{"compound": "RbCrCl3 (rubidium chromium chloride)", "space_group": "C2/c", "system": "neutral H interstitial (H_i), 40-atom supercell, elemental reference states", "method": "HSE06", "remark": "not the ground state; doubtful: it includes the strain energy of another functional's geometry", "E_form [eV]": 1.20}
{"compound": "intermetallic Zr2Zn3", "space_group": "P4/mbm", "system": "neutral Zn monovacancy (V_Zn) (9-fold site), 30-atom cell, Zr-rich growth conditions", "method": "vdW-DF2", "remark": "doubtful: it includes the strain energy of another functional's geometry", "E_form [eV]": 0.61}
{"compound": "K2CuPbN6O12", "space_group": "Fmmm", "system": "neutral O monovacancy (V_O), 44-atom supercell, elemental reference states", "method": "PBEsol", "E_form [eV]": 2.11}
{"compound": "MgCd3Zn2O6 (magnesium cadmium zinc oxide)", "space_group": "R3", "system": "neutral O monovacancy (V_O) (site 4 of 4), 24-atom supercell, elemental reference states", "method": "MACE-MPA-0 (machine-learned potential)", "E_form [eV]": 3.02}